First-principles data

Q: What does SCAN+rVV10 give for GaCsSe₂ (space group C2/c)?
A: The formation energy from the elements is -1.10 eV atom⁻¹.

Task: estimate the MACE-MPA-0 (machine-learned potential) result for In₂Zr₄BO (space group P3̄m1).
Answer: formation energy from the elements -0.92 eV atom⁻¹

Q: What does vdW-DF3-opt2 give for tin selenide (space group Fmm2) (at 1 GPa)?
A: The DOS within ~0.2 eV of EF is 0.133 states/eV per atom.

Q: What does WC give for Mn3Si (space group Fm-3m) (-3.6% uniaxial strain along [001], other dimensions held)?
A: The calculated energy gap is 0.00 eV.
Experimentally, unstrained Mn3Si (Fm-3m) has a band gap of 0 eV (metallic, no gap).

Q: What does HISS give for ScLaSe₂ (space group R3̄m) (on the lattice of YScSe2)?
A: The calculated energy gap is 0.00 eV.

Q: What does DFT (PBEsol) give for BaCsCO₃F (space group P6̄m2) (remark: doubtful: two programs disagree under PBEsol)?
A: The directional harmonic mean hole mass ⟨1/mh*⟩⁻¹ is 4.617 mₑ.

Q: What does HSE06 hybrid DFT give for L12-ordered CuAu₃ (-3% uniaxial strain along [111]) (remark: doubtful)?
A: The DOS within ~0.2 eV of EF is 0.246 states/eV per atom, the mean Fermi velocity ⟨vF⟩ is 10.68 10⁵ m/s and the E_strained − E_unstrained is 4.130 meV/atom.

Q: What does DFT-LDA give for SnHgS₂ (space group R3̄m)?
A: The DOS within ~0.2 eV of EF is 0.201 states/eV per atom.

Task: estimate the r2SCAN+rVV10 result for SnFeRuZr (space group F4̄3m) (+0.8% uniaxial strain along [110]).
Answer: E_strained − E_unstrained 0.893 meV/atom and uniaxial stress σ (positive in tension) 2.263 GPa

Task: estimate the PBEsol+DMFT result for AlNiCoTi (space group Pmmm).
Answer: long-time d-shell moment in the paramagnet (maximum over sites) 0.220 μB, largest instantaneous d-shell moment m_inst 1.613 μB and ratio of the quasiparticle effective mass to the band mass 1.333

Task: estimate the DFT (PBEsol) result for silver hexafluoroantimonate (space group R3̄).
Answer: one-third of the trace of the high-frequency dielectric tensor 2.471 and long-wavelength index of refraction (isotropic average) 1.572

Task: estimate the HSE06 hybrid DFT result for Al₃CoTa₂ (space group R3̄m) (at 5 GPa).
Answer: volume 14.1 Å³ per atom

Q: What does DFT (PBEsol) give for Rh₂W₃Ta (space group Cmmm)?
A: The DOS within ~0.2 eV of EF is 0.530 states/eV per atom, the Hill shear modulus is 65.87 GPa, the Young's modulus E in the Hill approximation is 184.0 GPa, the isotropically averaged Drude plasma energy is 6.093 eV, the direction-averaged resistivity scaling figure of merit (ρ0λ) is 9.033 10⁻¹⁶ Ω m² and the Poisson's ratio (Hill) is 0.397.

Task: estimate the HISS result for SnNiCa (space group P4/nmm).
Answer: volume 22.7 Å³ per atom

Q: What does HSE06 hybrid DFT give for Ni₄Ti₂ZrHfGe₄ (space group Pm)?
A: The volume is 15.6 Å³ per atom.

Q: What does r2SCAN meta-GGA give for TiMg₆O₈ (space group Fm3̄m) (+0.75% uniaxial strain along [001])?
A: The E_strained − E_unstrained is 0.365 meV/atom and the uniaxial stress σ (positive in tension) is 1.550 GPa.

Q: What does PET-OMat-S (machine-learned potential) give for Ir2MgAl (space group P4/mmm)?
A: The lowest ω_opt(Γ) (< 0 if imaginary) is 111.2 1/cm.

Q: What does DFT (PBEsol) give for Li2UO4 (space group I4/mmm) (remark: without LO-TO splitting)?
A: The maximum zone-center phonon frequency (no LO-TO splitting) is 764 1/cm.

Task: estimate the MACE-MPA-0 (machine-learned potential) result for MgAc2O4 (space group I4/mmm).
Answer: bulk elastic modulus 124 GPa

Task: estimate the r2SCAN meta-GGA result for LuCsO₂ (space group P6₃/mmc).
Answer: CBM effective mass 0.45 mₑ

Task: estimate the DFT (PBEsol) result for ordered Al₀.₂₅In₀.₇₅P (space group P4̄3m).
Answer: lowest ω_opt(Γ) (< 0 if imaginary) 64.02 1/cm and birefringence Δn (ne − no) 0.000

Q: What does PET-OMAD-S (machine-learned potential) give for 4H-SiC (space group P63mc) (at 2.5 GPa)?
A: The Hill shear modulus is 178.7 GPa, the Young's modulus E in the Hill approximation is 423.2 GPa, the C11 is 487.9 GPa, the C12 is 122.0 GPa, the C13 is 60.48 GPa and the C33 is 547.2 GPa.
Measurements on SiC (4H, P63mc) at ambient pressure find a C11 of 507 GPa (single crystal, Brillouin scattering), a C13 of 52 GPa (300 K) and a C33 of 553 GPa (300 K). Measurements on SiC (hexagonal (4H, 6H), P63mc) at ambient pressure find a C12 of 95 GPa (single crystal, one value given for both 4H and 6H). Measurements on SiC (mixed 4H and 6H, P63mc) at ambient pressure find a Young's modulus of 440 GPa (ceramic, 1 wt% C added, 0.22 wt% O in powder, mainly 6H). Measurements on SiC (phase not stated) at ambient pressure find a shear modulus of 192 GPa (ceramic, armour-grade tile, density 3.154 g/cm3, ultrasonic).

Task: estimate the r2SCAN meta-GGA result for InSc₂N₃ (space group I4/mmm) (at 20 GPa) (remark: without LO-TO splitting).
Answer: maximum zone-center phonon frequency (no LO-TO splitting) 642 1/cm

Task: estimate the DFT (PBEsol) result for SnCu₄Ag (space group F4̄3m).
Answer: lowest ω_opt(Γ) (< 0 if imaginary) 66.06 1/cm, electron-phonon coupling constant λ 0.428 and electron MFP at 300 K 9.558 nm